Calculated properties

When Ag6In2SnSb [P-6m2] is calculated with GAM, the formation energy is 0.15 eV per atom.
When Ga₆InAs₃Sb₄ [R3m] is calculated with N12, the formation energy is -0.15 eV per atom.
When TaZr₄C₅ [I4/m] is calculated with MS0 (remark: doubtful: it includes the strain energy of another functional's geometry), the formation energy is -0.84 eV per atom.
When cesium tetrafluoroaurate (CsAuF₄) [P4/mmm] is calculated with r2SCAN, the formation energy is -1.82 eV per atom.
We ran rSCAN on MgLi₂Br₄ [Cmmm] (remark: doubtful: it includes the strain energy of another functional's geometry) and found that its formation energy is -1.84 eV per atom.
We ran HSE06 on SnCaRb₂Te₄ [I4̄2m] and found that its formation energy is -1.03 eV per atom.
When AlRu₄ [I4/m] is calculated with PET-OMat-S (machine-learned potential), the formation energy is -0.08 eV per atom.
When silver gallium telluride (AgGaTe₂) [P3m1] is calculated with MACE-MPA-0 (machine-learned potential), the formation energy is -0.14 eV per atom. In experiments on AgGaTe2 (I-42d), the formation enthalpy is -140.2 kJ/mol.